Calculated properties

At the rev-vdW-DF2 level, the reaction Pt(MeCp)(CH3)3* + H* → Pt(MeCp)(CH3)2* + CH4* on Si-terminated PtSi(011) (axes b < a < c) shows a Pt–C distance in the transition state, breaking bond of 2.46 Å, a C–H distance in the transition state, forming bond of 1.51 Å, an absolute value of the transition-state imaginary frequency, frozen slab of 811 cm-1, a net Bader charge of the adsorbate at the transition state of -0.56 e and a ZPVE correction to the forward barrier height of -0.09 eV. At the rev-vdW-DF2 level, the reaction Pt(MeCp)(CH3)2* → Pt(CH3)2* + (MeCp)* on Pt(111) shows a Pt–C distance in the transition state, breaking bond of 2.43 Å, an absolute value of the transition-state imaginary frequency, frozen slab of 79 cm-1, a net Bader charge of the adsorbate at the transition state of 0.28 e and a ZPVE correction to the forward barrier height of -0.07 eV.